Computed values

Formula  Case  Functional  Remark  k_t^2 [%]
wurtzite GaN with Mg on 8.33% of the cation sites and Hf on 8.33% of the cation sites  stress-free, one quasi-random Ga40Mg4Hf4N48 cell  HSE06  not checked against measurements  4.3
wurtzite GaN with La on 33.3% of the cation sites  (0001) film at -2% biaxial strain, one quasi-random Ga32La16N48 cell  PBEsol  not checked against measurements; functionals disagree widely  0.2
w-GaN:Sc with Sc at 33.3% of cation sites  (0001) film, ε_xx = ε_yy = -2%, single SQS cell (Ga32Sc16N48)  LDA  not checked against measurements  4.0
wurtzite AlN with Ga on 8.33% of the cation sites and La on 8.33% of the cation sites  stress-free, one quasi-random Al40Ga4La4N48 cell  HSE06  the same calculation in r2SCAN+rVV10 missed its lab check  6.3
Mg-Zr co-doped wurtzite GaN with 25% Mg and 25% Zr on the cation sites  no applied stress, one SQS realization with cell contents Ga24Mg12Zr12N48  r2SCAN  not checked against measurements  21.3
w-ZnO:Mg with Mg at 58.3% of cation sites  no applied stress, one SQS realization with cell contents Mg28Zn20O48  HSE06  not checked against measurements  15.5
wurtzite AlN with Gd on 16.7% of the cation sites  (0001) film at +1% biaxial strain, one quasi-random Al40Gd8N48 cell  r²SCAN+rVV10  this method missed its lab check  9.6
Be-Zr co-doped wurtzite AlN with 16.7% Be and 16.7% Zr on the cation sites  no applied stress, one SQS realization with cell contents Al32Be8Zr8N48  LDA  the same calculation in r2SCAN+rVV10 missed its lab check  13.6